Calculated properties

When the reaction Br(g) → Br(surface) on initially bare Cu(100), after adsorbing 11.8 Br per nm² (1.01 nm² cell) is calculated with rev-vdW-DF2//r2SCAN+rVV10 (remark: r2SCAN+rVV10 missed its lab check; a rebuilt layer, which a real surface needn't reach), the mean reaction energy (from zero up to this coverage) is -2.60 eV.